Simulation summary

crystal & case & method & remark & result \\
\hline
Si2H6 adsorbed on α-cristobalite SiO2(101) with 2.4 OSiMe3 and 2.4 OH per nm² & coverage 0.61 per nm², intact & r²SCAN+rVV10 & not checked against measurements; one of several forms of this termination & adsorption energy E_ads (negative = exothermic) -0.38 eV \\
H-capped silicon (100)-(2×1) surface, one H on each atom of the dimers & reaction TiI4 → TiI3* + I* (opening one of the surface's Si-Si bonds), A = 1.18 nm², P = 10 Pa & transition-state theory on r²SCAN+rVV10 & this method missed its lab check on sticking probabilities; the product can fall back, so it assumes a further step that takes 1 s; with estimated vibrations & log10 of the net rate per site in s⁻¹ at 150 °C, for this reaction in the absence of competing ones -22.1; log10 of the net rate per site in s⁻¹ at 250 °C, for this reaction in the absence of competing ones -20.6; log10 of the net rate per site in s⁻¹ at 350 °C, for this reaction in the absence of competing ones -19.6; log10 of the net rate per site in s⁻¹ at 450 °C, for this reaction in the absence of competing ones -18.9 \\
amorphous InGaZnO4 (cooled at 270 K/ps) & O atom (neighbours Ga at 1.83 Å (which has 4 O), Zn at 2.07 Å (4 O), Zn at 2.07 Å (3 O), In at 2.14 Å (6 O); 3.06 Å from the defect) at an O vacancy (charge +2; the missing O was bonded to 1 In, 1 Ga and 1 Zn; nearest metals Zn at 2.1 Å, In at 2.5 Å, Ga at 3.0 Å, Ga at 3.1 Å and Ga at 3.5 Å), 1 eV broadening, energy scale calibrated to ZnO's measured peak & LAK with a full core hole on r²SCAN geometries & such values missed their lab check; a learned potential made the glass & E_onset (O K-edge, σ = 0.25 Mb) 532.25 eV; intensity-weighted mean energy of the O K-edge absorption (528–548 eV) 538.65 eV; E_peak (O K-edge XAS, peak 1 of 3) 534.7 eV; position of the 2nd of 3 oxygen K-edge absorption peaks 538.1 eV; photon energy at the 3rd of 3 O K-edge absorption maxima 541.0 eV \\
reaction Ru(acac)* → Ru* + acac* on Ru(10-11) & acac: acetylacetonate & rev-vdW-DF2 & the barrier may be too low, as DFT didn't follow the whole path & length of the breaking Ru-O bond in the transition state 3.27 Å; abs(ν_imag) at the TS, rigid slab 89 cm-1; net atomic Bader charges summed over the adsorbate in the transition state -1.10 e; zero-point energy correction to the forward activation energy -0.04 eV \\
hydroxylated alpha-phase Al2O3 (0001) with 15.3 × 10¹⁴ bridging OH groups per cm² & surface O atom (bonded to H and 2 Al, and to Ti of the adsorbate; 0.1 Å above the adsorbate-free surface's top heavy atom; one of 2 alike) beside the adsorbed product of the step O-H* + Ti(OiPr)4 → O-Ti(OiPr)3* + iPrOH, θ = 0.73 nm⁻² & HSE06 ΔSCF on r²SCAN+rVV10 geometries & its lab check passed, but had no case like this; the product may have lower forms & O 1s XPS peak position on a binding-energy scale zeroed at the adsorbate-free surface's vacuum level and calibrated with one measured line 536.01 eV; O 1s binding energy shift relative to the substrate peak 1.86 eV \\
hydroxylated monoclinic HfO2(-111) surface with terminal and bridging OH densities of 2.3 and 2.3 nm⁻², respectively & reaction O-H* + Ta(NtBu)(NEt2)3 → O-Ta(NtBu)(NEt2)2* + HNEt2 (first ligand exchange), 1.31 nm² slab cell & r²SCAN+rVV10 & not checked against measurements & adsorption energy of the reactant before it reacts (negative values mean binding) -1.91 eV; reaction energy ΔE, separated reactants → separated products -0.63 eV; E(separated products, best site found) − E(separated reactants) -2.73 eV; ΔE_rxn from the separated reactants to the adsorbed products, prior to desorption -1.86 eV; ΔE_des of the gaseous product 1.23 eV \\